{"formula": "surface reaction HCHO_ads → CH2_ads + O_ads on Mo(110) with 1.8 × 10¹⁴ cm⁻² of preadsorbed CH2CHCHCH2", "case": "periodic surface cell of 1.12 square nanometres", "xc": "rev-vdW-DF2", "remark": "this method missed its lab check on clean surfaces' barriers; the layer has a lower arrangement that the search missed", "activation energy from the adsorbed reactant [eV]": 0.45, "reverse activation barrier from the separately adsorbed products [eV]": 2.04, "difference in gas-referenced transition-state energy between the covered and clean surfaces (covered − clean) [eV]": 0.00}
{"formula": "HfF4(100) slab", "case": "ligand transfer F* + SiCl3(CH3) → Cl* + SiFCl2(CH3), which hands Cl to a top Hf atom (originally bonded to 6 F), in-plane supercell area: 1.52 nm2", "xc": "ωB97M-V//r2SCAN+rVV10", "remark": "r2SCAN+rVV10 missed its lab check on barriers", "barrier height measured from the adsorbed state [eV]": 0.87, "transition state energy with respect to the separated reactants [eV]": 0.08, "barrier for the reverse step, starting from the adsorbed products [eV]": 0.96}